Computed values

Within r²SCAN-D4//ωB97X-D3(BJ), the gas-phase dissociative electron attachment e⁻ + Si(OH)(OEt)2 → Si(OEt)2 + OH⁻ (remark: not checked against measurements) is found to have a thermochemical reaction threshold ΔE(0 K) of 1.94 eV.

Within r²SCAN-D4//ωB97X-D3(BJ), the gas-phase dipolar dissociation e⁻ + HfF3(NH3) → HfF3⁻ + NH3⁺ + e⁻ (remark: not checked against measurements) is found to have a thermochemical reaction threshold ΔE(0 K) of 9.82 eV.

the gas-phase ion-pair formation e⁻ + Ir(hfac)(C2H4) → Ir(C2H4)⁺ + hfac⁻ + e⁻ (hfac: hexafluoroacetylacetonato) was studied in r²SCAN-D4//ωB97X-D3(BJ) (remark: not checked against measurements), where its thermochemical reaction threshold ΔE(0 K) equals 7.67 eV.

the gas-phase dissociative electron attachment e⁻ + IrO2Cl → IrOCl⁻ + O was studied in PBE0-D3(BJ)//ωB97X-D3(BJ) (remark: not checked against measurements; a ground state's spin is unsure), where its thermochemical reaction threshold ΔE(0 K) equals 2.11 eV.

the gas-phase dissociative electron attachment e⁻ + Zn(OH)(hfac) → Zn(OH) + hfac⁻ (hfac: hexafluoroacetylacetonato) was studied in B2GP-PLYP-D3(BJ)//ωB97X-D3(BJ) (remark: not checked against measurements), where its thermochemical reaction threshold ΔE(0 K) equals 0.27 eV.

the gas-phase dissociative electron attachment e⁻ + GaMe(OH)2 → GaMe(OH)⁻ + OH was studied in B2GP-PLYP-D3(BJ)//ωB97X-D3(BJ) (remark: not checked against measurements), where its thermochemical reaction threshold ΔE(0 K) equals 3.19 eV.

Within PBE0-D3(BJ)//ωB97X-D3(BJ), the gas-phase dissociative ionization e⁻ + Mo(O)H → MoH⁺ + O + 2 e⁻ (remark: not checked against measurements) is found to have a thermochemical reaction threshold ΔE(0 K) of 13.33 eV.

Within ωB97M-V//ωB97X-D3(BJ), the gas-phase dissociative electron attachment e⁻ + SiH2(NEt2) → SiH2⁻ + NEt2 (remark: not checked against measurements) is found to have a thermochemical reaction threshold ΔE(0 K) of 1.83 eV.